r²SCAN predicts that LuO9P3 (Cc) has an average atomic basin volume of lutetium from Bader analysis of 12.1 Å³, an average atomic basin volume of phosphorus from Bader analysis of 2.8 Å³ and an average atomic basin volume of oxygen from Bader analysis of 17.4 Å³.